formula	space group	case	theory	remark	result
otherwise H-terminated Si(001)-2×1	-	band of the Si-Cl stretch of Cl bonded to Si (mixed with the antisymmetric Si-C stretch of C bonded to four Si; 2 modes per cell) at the reacting site after the step SiH2Cl2(g) → SiH2Cl* + Cl* (at the two atoms of one dimer (bare Si and bare C)), in-plane cell area of 2.4 nm²	rev-vdW-DF2	the product may have lower forms; less sure, as it couples to atoms that were held	intensity-weighted mean harmonic frequency 498 cm-1
the reactant complex of the gas-phase ligand exchange TiH2I2 + BH3 → TiH3I + BH2I	-	singlet	PBE0-D3(BJ)//ωB97X-D3(BJ)	not checked against measurements	ΔH_298 with respect to the isolated reactants -250.3 kJ/mol
monoclinic hafnia	P2₁/c	(Cuᵢ + Al_Hf) complex, charge +1, spin 1/2, about C1 symmetry, nucleus: Al with 5 O at 1.79 to 2.13 Å and 1 Cu at 2.49 Å, part of the defect, 2.49 Å from the atom with the most spin	r²SCAN on HSE06 geometries	the isotropic part lacks core polarization	isotropic hyperfine parameter a for ²⁷Al -6.17 MHz; ²⁷Al anisotropic hyperfine constant b (A∥ = a + 2b) 0.69 MHz
dissociation of adsorbed CH₃CH₂OH to adsorbed CH₃CHOH and H on Mo(110) with 2.3 preadsorbed acetylacetonate ligands per nm²	-	1.75 nm² cell, acac: acetylacetonate	rev-vdW-DF2	this method missed its lab check on clean surfaces' barriers; the layer has a lower arrangement that the search missed; the clean surface's cell may differ in width	change in apparent activation energy relative to the clean surface, both measured from the gas phase 0.40 eV
a free-standing (101) film of 6 cation layers cut from tetragonal (P42/nmc) HfO2	-	indexed on a 3.6 × 3.6 × 5.2 Å cell, bare, doped with 1 Si for Hf per 45 Å² cell, dopants in the second cation layer	r²SCAN+rVV10	not checked against measurements	mean change on doping in the bond vectors of cation layer 1, counted from the face near the dopants 0.44 Å; mean change on doping in the bond vectors of cation layer 2, counted from the face near the dopants 0.34 Å; mean change on doping in the bond vectors of cation layer 3, counted from the face near the dopants 0.18 Å; mean change on doping in the bond vectors of cation layer 4, counted from the face near the dopants 0.07 Å; mean change on doping in the bond vectors of cation layer 5, counted from the face near the dopants 0.03 Å; mean change on doping in the bond vectors of cation layer 6, counted from the face near the dopants 0.02 Å
O2 adsorbed on Rh(211) precovered with 5.6 Cl per nm²	-	1.07 nm² cell	optB88-vdW//rev-vdW-DF2	the same calculation in rev-vdW-DF2 missed its lab check on clean surfaces; an adsorbed state may be short-lived; it may split as it lands	adsorption energy relative to that on the clean surface (positive = destabilized) 1.16 eV
Al₇InN₈	Cm	Ce_In center, alloy with an ordered atomic arrangement	r²SCAN with HSE06 band edges	less sure for a partly filled d or f shell; the host's gap may be too narrow; not checked against measurements	(+1/0) CTL above the VBM 2.96 eV; (+1/0) CTL below the CBM 1.57 eV
amorphous indium gallium zinc oxide with an atomic ratio of In:Ga:Zn = 2:1:2	-	O atom (neighbours Ga at 1.95 Å (which has 4 O), Ga at 1.99 Å (4 O), Zn at 2.11 Å (5 O), In at 2.33 Å (5 O); 1.64 Å from the defect) at an O vacancy (charge +2; the missing O was bonded to 2 In, 1 Ga and 1 Zn; nearest metals Ga at 1.6 Å, Zn at 1.9 Å, In at 2.5 Å, In at 2.7 Å and In at 3.3 Å), broadened by 1 eV, energy scale aligned to the experimental peak of ZnO	LAK with a full core hole on r²SCAN geometries	such values missed their lab check; a learned potential made the glass; includes a lasting rearrangement of the glass	oxygen K-edge XAS onset (0.25 Mb cross-section threshold) 531.55 eV; center of gravity of the O K-edge absorption from 528 to 548 eV 538.66 eV; 1st peak energy in O K-XANES (of 3 peaks) 532.8 eV; photon energy of O K-edge absorption peak 2 of 3 539.7 eV; energy position of peak 3 of 3 in the O K-edge absorption spectrum 545.4 eV